DFT results

GaB12C2 (space group R-3m), +1.2% uniaxial strain parallel to [0001] by DFT-PBEsol => average Poisson strain -0.102 %